* Mg₂HfO₄ (C2/m): r2SCAN Vzz at the Mg nucleus -1.32 ×10²¹ V/m², asymmetry parameter of the electric field gradient at Mg 0.98, absolute value of eQV_zz/h at the magnesium nucleus 6.33 MHz, Mg NQR frequency ν_NQR (highest line) 1.68 MHz, Vzz at the Hf nucleus 32.4 ×10²¹ V/m², asymmetry parameter of the electric field gradient at Hf 0.57
* NaOsOCl4 (C2/m): r2SCAN+rVV10 calculated energy band gap 0.40 eV
* Sc₆RuGa₂ (P6̄2m): r2SCAN width of the hyperbolic frequency range 0.00 eV, mean imaginary dielectric constant ε₂ due to interband transitions at wavelengths of 800 to 2500 nm 42
* MgPdSn3 (C2/m): r2SCAN 400–700 nm absorption cross section per volume of a sphere in water in the small-particle limit 11 μm²/μm³, 700–1350 nm absorption cross section per volume of a sphere in water in the small-particle limit 3.1 μm²/μm³
* CaCuGa₂Al (I4̄m2): r2SCAN G 38.7 GPa, tensile modulus 98.7 GPa, negative ratio of transverse to axial strain 0.28, crystal density 4.90 g/cm3, hydrostatic bulk modulus 72.5 GPa, universal anisotropy index A^U 0.25
* RbLi₇Si₂O₈ (C2/m): r2SCAN dE_g/dP 83.2 meV/GPa, calculated bandgap volume deformation potential αV -5.77 eV, calculated dE_g^dir/d ln V -6.48 eV, hydrostatic bulk modulus 69.4 GPa
* Rb2LiAlAs2 (Ibam): r2SCAN+rVV10 electron density-of-states effective mass 0.20 mₑ, CB effective density of states at 300 K 2.2e+18 per cm³, energy difference between the first and second conduction bands 0.29 eV, hole effective mass mp* 1.9 mₑ, hole DOS mass mdh 3.8 mₑ, NV (300 K) 1.9e+20 per cm³
* Sc₂PtAu (P4/mmm): r2SCAN N_3d(EF) of Sc in states/(eV·Sc atom) 0.66, N_5d(EF) of Pt in states/(eV·Pt atom) 0.24, N_5d(EF) of Au in states/(eV·Au atom) 0.10